Calculated properties

[PBEsol] hcp Ru (11-23)[1-100] symmetrical tilt grain boundary containing W, solute coverage of 1.21 nm⁻² (remark: the same calculation in r2SCAN missed its lab check): segregation energy from its most stable site in bulk Ru (negative if bound) (most stable site) = -0.37 eV